C5H14Cl4N3Sb in P-1
functional: r2SCAN+rVV10
elastic constant (C44): 5.1 GPa
elastic constant (C55): 5.8 GPa
elastic constant (C66): 4.6 GPa
elastic constant (C14): 2.3 GPa
elastic constant (C15): -0.9 GPa
elastic constant (C16): -0.4 GPa

K2TbTmO4 in P2/m
functional: r2SCAN meta-GGA
formation energy: -3.05 eV per atom

Mg3ZrPt4 in Pmma
functional: r2SCAN meta-GGA
volume: 16.4 Å³ per atom

Fe5Al2SiB2 in Pm
functional: r2SCAN meta-GGA
states at the Fermi level: 0.32 per eV per atom